Crystal; Space group; System; Functional; Remark; Result
unsupported 3-cation-layer slab model of the rutile (P42/mnm) GeO₂ (110) surface; -; pristine surface; HSE06 on r2SCAN+rVV10 geometries; "this method missed its lab check; the k-mesh can miss a band edge"; depth of the bulk valence band maximum below the average of the two surface vacuum levels 9.42 eV
the reaction SiH3* → SiH2* + H* on Si-terminated PtSi(011) (axes b < a < c); -; -; harmonic transition-state theory on r2SCAN+rVV10//rev-vdW-DF2; "the same calculation in rev-vdW-DF2 missed its lab check on barriers; the saddle has no imaginary mode on a rigid slab"; "log10 k_fwd (s⁻¹) at 200 °C 4.1; log10 k_fwd (s⁻¹) at 300 °C 5.4; log10 k_fwd (s⁻¹) at 400 °C 6.3; 300 °C reverse rate constant per site at unit coverages, log10(k/s⁻¹) 2.7"
a single Ru adatom on Cu(111) with Zn in a quarter of its top layer; -; -; r2SCAN+rVV10; "this method missed its lab check on metal adatoms; the added element's arrangement is assumed"; adsorption energy relative to the free atom (negative = bound) -3.592 eV
fluorinated β-phase Ga₂O₃(010) with 11.6 F per square nanometre; -; reaction Ga* + NH3(g) → Ga(NH3)* at a top Ga atom (originally bonded to 3 F and 2 O), 1.37 nm^2 surface supercell; ωB97M-V//r2SCAN+rVV10; "not checked against measurements; the surface is metastable, as it has a lower form"; ligand uptake energy (negative = exothermic) -2.12 eV
monoclinic ZrO2(010) between TiN(001) electrodes; -; mean line of the regular O atoms 3 to 5.5 Å from the metal in the monoclinic ZrO2(010) in a stack; PBEsol on r2SCAN geometries; "one small model of the interface; the stack has a lower, rebuilt form"; spread (standard deviation) of initial-state 1s core-level shifts among oxygen atoms 0.17 eV
Cl-loss channel forming CoCl(AsH₃)⁻ in DEA to gaseous CoCl₂(AsH₃); -; -; CCSD(T)//ωB97X-D3(BJ); "not checked against measurements; a ground state's spin is unsure"; thermochemical threshold at 0 K 2.75 eV
one He atom on free-standing monolayer 1H-MoS2 with two neighbouring S vacancies in the upper face; -; -; HSE06-D3(BJ) on r2SCAN+rVV10 geometries; r2SCAN+rVV10 missed its lab check on the few such cases measured; adsorption energy (in its physisorption well on the upper side, negative if bound) -0.033 eV
orthorhombic Y₃Pd₂Si₃; Cmcm; relaxed using the r2SCAN functional, a the shortest axis and c the longest; HSE06; -; "ρλ along the a axis at constant λ 25.7 ×10⁻¹⁶ Ω m²; ρ₀λ product along b (constant mean free path approximation) 24.9 ×10⁻¹⁶ Ω m²; ρ₀λ product along c (constant mean free path approximation) 90.6 ×10⁻¹⁶ Ω m²; ratio λ/⟨σ⟩ of mean free path to direction-averaged conductivity (constant λ) 33.3 ×10⁻¹⁶ Ω m²"
diamond cubic Si; -; As interstitial defect, q = +1, defect density 1×10²⁰ cm⁻³, without phonon-carrier scattering; r2SCAN + T-matrix and Boltzmann transport; this method missed its lab check on dopants that give free carriers; "300 K lattice thermal conductivity with phonon MFPs boundary-limited to 20 nm 11.6 W/(m K); 300 K lattice thermal conductivity with phonon MFPs boundary-limited to 100 nm 19.4 W/(m K); 300 K lattice thermal conductivity with phonon MFPs boundary-limited to 1000 nm 27.6 W/(m K)"
first transition state in the aqueous cleavage of the Si-O bond of Si(SiH3)3-OH (a cluster model of silicon) by HF; -; "3 further explicit waters, etchant at 1 mol/L, associative path; at this point: Si-F forms and 2 H transfers"; B3LYP-D4/C-PCM; -; "interatomic distance r(Si-O) for the bond to the departing group 1.708 Å; magnitude of the imaginary vibrational frequency 122 cm^-1; forming Si–F bond distance 2.135 Å; angle between the forming bond and the leaving-group bond 81 °"
rhombohedral LiNbO₃; R3c; H substitutional on O; r2SCAN with HSE06 band edges; "a further charge may be stable; this method missed its lab check"; "maximum stable charge state, q_max 3 e; lowest value of q among the stable charge states 0.00 e"
an O vacancy holding two H in amorphous In-Ga-Zn oxide (In:Ga:Zn = 3:1:1); -; mean over sites, Fermi level at the conduction band minimum, against ½O2 and ½H2; HISS; "a learned potential made the glass; not checked against measurements"; "E_f (q = +2) 2.96 eV; E_f (q = 0) 3.91 eV"
N/Ti-terminated TiN(100) with an adlayer of I atoms; -; cell cross-section 1.07 nm^2; rev-vdW-DF2; -; "work function at an adsorbate density of 6.5 nm⁻² 5.56 eV; Δq_Bader per adsorbate (mean, negative for electron gain) at 6.5 nm⁻² -0.37 e; work function at an adsorbate density of 7.5 nm⁻² 5.45 eV; Δq_Bader per adsorbate (mean, negative for electron gain) at 7.5 nm⁻² -0.33 e; work function at an adsorbate density of 8.4 nm⁻² 5.35 eV; Δq_Bader per adsorbate (mean, negative for electron gain) at 8.4 nm⁻² -0.31 e"
beta-Si₃N₄; -; Pd substitutional on Si, N↑ − N↓ equivalent to 1 μB at q = -3 and 0 μB at q = -4; HISS; "an unsure charge correction; such barriers missed their lab check, and real ones can be far lower"; "classical e⁻ capture barrier (CCD curve crossing, q_initial = -3) 0.05 eV; nonradiative electron capture barrier in the Marcus approximation, charge state -3 before capture 0.01 eV; ΔE_b for h⁺ capture (Marcus), initial charge state -4 2.47 eV"
Si₂Cl₆ on Ni/Si-terminated NiSi(111) in the presence of preadsorbed silicon (2.6 × 10¹⁴ atoms/cm²); -; cell cross-section 1.16 nm^2; rev-vdW-DF2; this method missed its lab check on clean surfaces; "adsorption energy, with more negative values meaning stronger binding -0.54 eV; ΔE_ads relative to the clean surface (positive = weaker adsorption) 0.01 eV"
amorphous SiO2 with 4.1 OH per nm²; -; "reaction O-[C3H9Si]* + Ru(EtCp)2 → O-Ru(EtCp)* + [C3H9Si]EtCp (Ru(EtCp)2 = bis(ethylcyclopentadienyl)ruthenium) at a full inhibitor layer of hexamethyldisilazane (bound by SiMe3(NHSiMe3) + H* → SiC3H9* + SiC3H11N; 2.8 per nm²), 1.45 nm² cell, gas at 10 Pa"; transition-state theory on ωB97M-V//r2SCAN+rVV10; "not checked against measurements; from a constrained structure, not a true saddle; one patch of a glass that a learned potential made; the final products' energy is unknown; the slab has a lower form; with estimated vibrations"; "log10 of the net turnover frequency in s⁻¹ at 150 °C, neglecting competing reactions -47.4; log10 of the net turnover frequency in s⁻¹ at 250 °C, neglecting competing reactions -39.0; log10 of the net turnover frequency in s⁻¹ at 350 °C, neglecting competing reactions -33.2"
zincblende BN; -; Hf substitutional on B, defects of charge +1, ignoring scattering from mobile carriers; HSE06 (partly with r2SCAN force constants) + T-matrix and Boltzmann transport; "the same calculation in r2SCAN missed its lab check on dopants that give free carriers; the defect's scattering is probably a little low; from a small supercell, whose images affect the defect strongly"; "threshold defect concentration (10% decrease in lattice thermal conductivity κ_lat, 300 K) 2.3e+18 cm^-3; threshold defect concentration (50% decrease in lattice thermal conductivity κ_lat, 300 K) 3.5e+19 cm^-3"
the gas-phase dissociative ionization e⁻ + GaMe2(CH2tBu) → GaMe(CH2tBu)⁺ + CH3 + 2 e⁻; -; -; PBE0-D3(BJ)//ωB97X-D3(BJ); not checked against measurements; thermochemical threshold at 0 K 8.69 eV
Si₃₂C₁₆O₄₈H₃₂ model of organosilicate glass (SiCOH) in which one bridge in four is CH₂; -; reaction Si-O + HBr → Si-Br + H-O of one molecule with one Si-O bond, attack on Si bonded to 4 O, cleaving one typical 1.62 Å bond to O that bridges 2 Si at 136°; r2SCAN+rVV10; "this method missed its lab check on reaction energies; the glass is a bond-switching model; the attacked bond doesn't fully break"; ΔE_rxn (vs. free molecule + empty glass, negative = favourable) 1.18 eV
Pca2_1 HfO₂ (001) slab in vacuum (6 cation layers); -; P along [001], 1×2 supercell, 2 each of OH⁻ on the (+) polar surface and H⁺ on the (−) polar surface, Hf-site doping with 1 Ca plus 1 O vacancy per 52 Å² supercell, Ca in cation layer 1 counted from the (+) surface; one-shot HSE06 on r2SCAN+rVV10 orbitals and geometries; not checked against measurements; solution energy (taking up rock-salt CaO and giving off monoclinic HfO2) -0.650 eV per Ca
aqueous cleavage of the Si-N bond of Si(NHSiH3)3-NH2 (a cluster model of silicon nitride) by water (helped by NH4⁺); -; explicit solvation by 3 further H2O, 1 mol dm⁻³ etchant, by an associative mechanism; ωB97M-V/C-PCM//B3LYP-D4; "this method missed its lab check; the vibrations don't confirm a saddle"; activation free energy ΔG‡ from the isolated reactants to TS1 at 25 °C (H transfer with formation of the Si-O bond) 63.3 kJ/mol
Pt_6 on clean AlN(10-10); -; without surface reaction; PBEsol; "the same calculation in r2SCAN+rVV10 missed its lab check; a larger cell may hold a lower, longer shape"; energy of the heaped or upright form less the flat-lying form 0.27 eV
cubic NaAg₂; Fd-3m; structure optimized with r2SCAN; r2SCAN + spin-orbit coupling + Boltzmann transport with a constant mean free path; the same calculation in r2SCAN missed its lab check; ordinary Hall coefficient for ω_cτ ≪ 1 at 295 K (R_H < 0 for electrons) -1.71 ×10⁻¹⁰ m³/C
amorphous In-Zn-O with In:Zn = 1:1; -; "In atom (with a share of the trapped electrons; neighbours O at 2.09, 2.12 and 2.34 Å; nearest metal Zn at 2.95 Å; 3.65 Å from the defect) at interstitial H (charge -1; as a hydroxyl; nearest metals Zn at 2.7 Å, In at 2.7 Å, In at 2.8 Å, Zn at 2.8 Å and In at 3.0 Å)"; HSE06 ΔSCF on r2SCAN geometries; "not checked against measurements; a learned potential made the glass; it may ionize in a larger cell; metals trap two of the electrons, and in HSE06 such forms are almost never as stable as charge +1; includes a lasting rearrangement of the glass; without the cell's charged background, about 0.2 eV higher per unit of positive charge"; In 3d BE shift vs. mean In BE of the defect-free film -0.14 eV
clean (110) surface of tungsten; -; "reaction [C2H6N]* + Hf(OiPr)4 → OiPr* + [C2H6N]Hf(OiPr)3 (Hf(OiPr)4 = tetraisopropoxohafnium) at a full inhibitor layer of bis(dimethylamino)dimethylsilane (bound by SiMe2(NMe2)2 → SiC4H12N* + C2H6N*; 1.3 per nm²), simulation cell cross-section 1.48 nm²"; optB88-vdW//r2SCAN+rVV10; not checked against measurements; overall energy change of reaction from isolated reactants to isolated products 0.44 eV
reaction W(O)H(g) → WH(g) + O(g); -; -; B2GP-PLYP-D3(BJ)//ωB97X-D3(BJ); not checked against measurements; BDE at 0 K 7.37 eV
monoclinic CuF₂; -; -; optB88-vdW//rev-vdW-DF2; "not checked against measurements; open d shells are described poorly without a U"; "Gibbs free energy of formation at 200 °C from solid Cu and F₂ gas at 1 bar (harmonic approximation) -1.408 eV atom⁻¹; Gibbs free energy of formation at 300 °C from solid Cu and F₂ gas at 1 bar (harmonic approximation) -1.356 eV atom⁻¹; Gibbs free energy of formation at 400 °C from solid Cu and F₂ gas at 1 bar (harmonic approximation) -1.305 eV atom⁻¹"
gaseous W(PH3)⁺; -; sextet, cation of: (phosphine)tungsten; ωB97X-D3(BJ); -; "zero point energy (ZPE) 0.748 eV; lowest harmonic frequency 314 cm^-1; highest vibrational frequency in the harmonic approximation 2536 cm^-1"
gas-phase dissociative electron attachment e⁻ + B(vinyl)2 → B(vinyl) + C2H3⁻; -; -; B2GP-PLYP-D3(BJ)//ωB97X-D3(BJ); "not checked against measurements; spin-contaminated"; thermochemical threshold at 0 K 3.48 eV
monolayer MoS2, with one top S in 16 missing; -; etch step F2(g) → F (on 1 S) + F (on 3 Mo) (F2 breaking its F-F bond), supercell cross-section 1.40 nm²; r2SCAN+rVV10; not checked against measurements; energy change on forming the product from the separated reactants -4.81 eV
substrate-free ZrO₂ film 2 cation layers thick, cut parallel to the (101) plane of the tetragonal P42/nmc crystal; -; hkl for a 3.6 × 3.6 × 5.2 Å cell, adsorbate-free, in-plane cell optimized, areas quoted as cleaved; r2SCAN+rVV10; "this method missed its lab check; the film left that phase as it relaxed, and what it became depends on the search"; relative change in interlayer spacing from the bulk value for cation layers 1 and 2 (layer 1 at the surface, mean of the two faces) 3.6 %
hydrogenated amorphous silicon carbonitride (SiCN:H) with 39% H (modelled as Si36N22C28H54); -; reaction Si-H + HF → Si-F + H2 of one molecule with one Si-H bond, at one 1.47 Å bond picked as typical, with the attacked Si bonded to 1 H and 3 N, and the leaving H to 1 Si; PBE0-D3(BJ) on r2SCAN+rVV10 geometries; "not checked against measurements; the glass is a bond-switching model"; initial-state energy (molecule next to the bond) referenced to the free gas and the bare glass -0.38 eV